RuPS in P21/c, monoclinic by r²SCAN => cell volume per atom 15.2 Å^3/atom
Mo2GdSrO6 in P21, monoclinic by r2SCAN+U => cell volume per atom 12.8 Å^3/atom
IrLaTe in Pnma, orthorhombic by r²SCAN => cell volume per atom 24.8 Å^3/atom
Fe3CoCs4O8 in P1, triclinic by r2SCAN+U => cell volume per atom 18.6 Å^3/atom